Calculated properties

anatase TiO2 co-doped with 4 Zn and 8 Ta on Ti sites per 12 formula units, lowest arrangement found, stress-free, space group P-1
functional: r2SCAN+rVV10
remark: not checked against measurements
effective coordination number of Zn: 5.3
largest deviation of Zn from its ideal lattice site: 0.12 Å
largest deviation of O from its ideal lattice site: 0.29 Å